compound & case & theory & Si-O bond distance (bond to the leaving group) [Å] & imaginary frequency magnitude [1/cm] \\
\hline
third transition state in the aqueous cleavage of the Si-O bond of Si(OH)F2-OH by H3PO4 & 3 further explicit waters, etchant at 1 mol/L, associative path; at this point: Si-O breaks & B3LYP-D4/C-PCM & 2.321 & 155 \\